transformation of CH₃C(O)OOH plus Si(OH)₃(SnH₃) into CH₃COOH plus Si(OH)₃(OSnH₃) under aqueous conditions, in pure water, 1 M undissociated molecules, continuum solvation only by PBE0-D3(BJ)/SMD//B3LYP-D4 (remark: checked against only a few measurements) -> free energy of reaction ΔGr (T = 25 °C) -448.5 kJ/mol
transformation of H₂O plus GeH(GeH₃)₂(SiH₃) into GeH(OH)(GeH₃)₂ plus SiH₄ under aqueous conditions, in pure water, 1 M undissociated molecules, continuum solvation only by LC-ωPBE-D3(BJ)/SMD//B3LYP-D4 (remark: checked against only a few measurements) -> free energy of reaction ΔGr (T = 25 °C) 11.0 kJ/mol
transformation of HCl plus GeH(OH)(GeH₃)₂ into H₂O plus GeHCl(GeH₃)₂ under aqueous conditions, in pure water, 1 M undissociated molecules, continuum solvation only by DLPNO-CCSD(T)/CBS//B3LYP-D4 plus ωB97M-V/SMD solvation (remark: checked against only a few measurements) -> free energy of reaction ΔGr (T = 25 °C) -58.4 kJ/mol
the aqueous reaction HCl + Si(OH)3(OHfF3) → Si(OH)4 + HfF3Cl, undissociated molecules at 1 mol/L in pure water, no explicit solvent by DLPNO-CCSD(T)/CBS//B3LYP-D4 plus ωB97M-V/SMD solvation (remark: checked against only a few measurements) -> free energy of reaction ΔGr (T = 25 °C) -5.3 kJ/mol
transformation of Si(CH₃)₃(OSiH₃) plus NH₂OH into Si(CH₃)₃(ONH₂) plus SiH₃(OH) under aqueous conditions, in pure water, 1 M undissociated molecules, continuum solvation only by LC-ωPBE-D3(BJ)/SMD//B3LYP-D4 (remark: checked against only a few measurements) -> free energy of reaction ΔGr (T = 25 °C) 21.6 kJ/mol
transformation of HF plus SiH₂(OH)(SiH₃) into SiH₂F(OH) plus SiH₄ under aqueous conditions, in pure water, 1 M undissociated molecules, continuum solvation only by r²SCAN-D4/SMD//B3LYP-D4 (remark: checked against only a few measurements; the continuum hydrates HF too weakly) -> free energy of reaction ΔGr (T = 25 °C) -148.1 kJ/mol
the aqueous reaction H15FSi10 (SMILES F[SiH]1[SiH]2[SiH2][SiH]3[SiH2][SiH]([SiH2]2)[SiH2][SiH]1[SiH2]3) + H2O2 → H15FOSi10 (SMILES F[SiH]1O[SiH]2[SiH2][SiH]3[SiH2][SiH]([SiH2]2)[SiH2][SiH]1[SiH2]3) + H2O, undissociated molecules at 1 mol/L in pure water, no explicit solvent by PBE0-D3(BJ)/SMD//B3LYP-D4 (remark: checked against only a few measurements) -> free energy of reaction ΔGr (T = 25 °C) -474.2 kJ/mol
the aqueous reaction H2O + SiF3(OS(O)2(OH)) → H2SO4 + SiF3(OH), undissociated molecules at 1 mol/L in pure water, no explicit solvent by LC-ωPBE-D3(BJ)/SMD//B3LYP-D4 (remark: checked against only a few measurements) -> free energy of reaction ΔGr (T = 25 °C) -49.2 kJ/mol
aqueous reaction H2O2 + H8Si4 (SMILES [SiH2]1[SiH2][SiH2][SiH2]1) → H2O + H8OSi4 (SMILES O1[SiH2][SiH2][SiH2][SiH2]1), in pure water, 1 M undissociated molecules, continuum solvation only by LC-ωPBE-D3(BJ)/SMD//B3LYP-D4 (remark: checked against only a few measurements) -> free energy of reaction ΔGr (T = 25 °C) -512.4 kJ/mol
the aqueous reaction SiCl4 + HF → HCl + SiFCl3, undissociated molecules at 1 mol/L in pure water, no explicit solvent by LC-ωPBE-D3(BJ)/SMD//B3LYP-D4 (remark: checked against only a few measurements; the continuum hydrates HF too weakly) -> free energy of reaction ΔGr (T = 25 °C) -38.5 kJ/mol
transformation of H₂O plus Ge(OH)(GeH₃)₂(SiH₃) into Ge(OH)₂(GeH₃)₂ plus SiH₄ under aqueous conditions, in pure water, 1 M undissociated molecules, continuum solvation only by ωB97M-V/SMD//B3LYP-D4 (remark: checked against only a few measurements) -> free energy of reaction ΔGr (T = 25 °C) -29.4 kJ/mol, ΔE_rxn (electronic) -11.5 kJ/mol
aqueous reaction CH3C(O)OOH + H15FSi10 (SMILES F[SiH]1[SiH]2[SiH2][SiH]3[SiH2][SiH]([SiH2]2)[SiH2][SiH]1[SiH2]3) → CH3COOH + H15FOSi10 (SMILES F[SiH]1O[SiH]2[SiH2][SiH]3[SiH2][SiH]([SiH2]2)[SiH2][SiH]1[SiH2]3), in pure water, 1 M undissociated molecules, continuum solvation only by LC-ωPBE-D3(BJ)/SMD//B3LYP-D4 (remark: checked against only a few measurements) -> free energy of reaction ΔGr (T = 25 °C) -493.2 kJ/mol